Calculated properties

GaAlN₂ (space group Pmc2₁, No. 26), -1% biaxial strain in the (001) plane / PBEsol / E_strain: 3.365 meV/atom / mean in-plane normal stress in the tension-positive convention: -4.581 GPa
Ti2InC (space group P63/mmc) / PBEsol / V/N: 14.7 A^3/atom
SbAsP₆ (space group R3, No. 146) / HSE06 (remark: doubtful: it includes the strain energy of another functional's geometry) / E_mix (ref. AsP₃ and SbP₃, both R3): 6.425 meV/atom
Hf₃CN₂ (space group I4/mmm, No. 139) / HSE06 (remark: doubtful: it includes the strain energy of another functional's geometry) / ΔE_f: -1.59 eV/atom
Cu₂Ge (space group Fm-3m, No. 225) / LDA / ΔE_f: 0.14 eV/atom
RbNaLi₂Te₂ (space group P4mm, No. 99) / TASK (remark: doubtful) / reciprocal of the direction-averaged inverse hole effective mass: 0.944 m_0
NbB4 (space group Immm) / PET-OMat-S (machine-learned potential) / frequency of the lowest Γ-point optical mode (negative values denote imaginary frequencies): 338.7 cm^-1
InAl2P2As (space group I-4m2) / MS2 / reciprocal of the direction-averaged inverse hole effective mass: 0.299 m_0
CuSnSb2 (space group Cmmm) / mBEEF / ΔE_f: 0.09 eV/atom
Ni3SeO5 (space group R3) / r²SCAN+rVV10 (remark: doubtful: the run may have ended in a false, metastable or unconverged electronic or spin state) / magnetic moment per atom: 0.22 μ_B/atom
La₂SnSe₄ (space group C2/m, No. 12) / r²SCAN / ΔE_f: -1.69 eV/atom
PdMn8 (space group I4/mmm) / PET-OMat-S (machine-learned potential) / V/N: 12.0 A^3/atom
NiAs-type NbS (space group P63/mmc), +3% biaxial strain in the (10-10) plane, other dimensions held / LAK / near-Fermi-level density of states (DOS, window half-width ≈ 0.2 eV): 0.745 states/eV per atom / mean Fermi velocity ⟨v_F⟩: 5.000 10⁵ m/s / E_strain: 33.16 meV/atom / mean in-plane normal stress in the tension-positive convention: 10.16 GPa
Zn2ZrO4 (space group Imma) / SevenNet-0 (machine-learned potential) / ΔE_f: -2.19 eV/atom
InAlAsSb (space group R3m) / r²SCAN / V/N: 28.9 A^3/atom
TlGa3Al2As6 (space group P3m1) / HSE06 / V/N: 24.0 A^3/atom